Calculated properties

According to MACE-MPA-0 (machine-learned potential), PbZnNi6 in P-6m2 has a shear modulus (Hill average) of 55.37 GPa, a Young's modulus (Hill average) of 147.8 GPa, an elastic constant C11 of 217.5 GPa, an elastic constant C12 of 117.6 GPa, an elastic constant C13 of 103.7 GPa and an elastic constant C33 of 261.7 GPa.

At the PBEsol+U level, MnLi2TeO6 in R3 (spins 120° spiral) shows a magnetic moment of 0.00 μB per atom.

At the r²SCAN+D3(BJ) level, BaCuSF in P4/nmm shows a volume of 18.6 Å³ per atom.

According to GLLB-SC, BiTeF in P63mc has an electron effective mass of 0.32 electron masses.

According to LDA, SnCdAg2STe3 in P1 (remark: doubtful: it includes the strain energy of another functional's geometry) has an energy relative to the Cm order with 67% unlike pairs of -2.663 meV/atom.

At the r²SCAN level, GeSb2Te4 in R-3m (+1.5% biaxial strain in the (0001) plane) (remark: doubtful) shows an energy relative to the unstrained cell of 2.857 meV/atom.

At the WC level, FeCoSi in P63/mmc shows a density of states within about 0.2 eV of the Fermi level of 0.997 states/eV per atom, a spin polarisation near the Fermi level of -48.22 % and a largest spin moment on one atom of 2.077 μB.

According to r²SCAN, Mo2Nb2CN3 in P3m1 (at 4.5 GPa) has a lattice constant a of 2.907 Å, a lattice constant c of 11.46 Å, a density of 8.545 g/cm³, a mean distance to the nearest neighbour of 2.172 Å, a shortest distance from C to its first shell of neighbours of 2.212 Å and a longest distance from C to its first shell of neighbours of 2.217 Å.

At the v2-sregTM level, Al2Ni5Mg in I4/mmm (on the lattice of MgPt5Al2) (remark: doubtful: the average over energy may be far from the value at the Fermi level itself, and can even change the other way) shows a density of states within about 0.2 eV of the Fermi level of 0.753 states/eV per atom.

According to GGA-PBEsol, Ru2CaBaO6 in Pmn21 (at 2.5 GPa) has a density of states within about 0.4 eV of the Fermi level of 0.802 states/eV per atom.

According to vdW-DF-cx, BiNa2Tl in Pmmn has a formation energy of -0.33 eV per atom.

According to GGA-PBEsol, ZnSn3S4 in R-3m has a density of states within about 0.2 eV of the Fermi level of 0.088 states/eV per atom.